First-principles data

At the HSE06 level, the (10-10) ScSrSi4N7 surface [P6_3mc] (outermost layer N, subsurface SrSi (out of SrScSi), 2 N, Sc (out of SrScSi), 2 Si, 2 N and Si2N3, from the bulk band edges) shows an electron affinity of 0.53 eV.
At the r2SCAN level, the (010) surface of B-type Sc2O3 [C2/m] (ending in Sc2O3 over Sc2O3, from the bulk band edges) shows an electron affinity of 1.31 eV.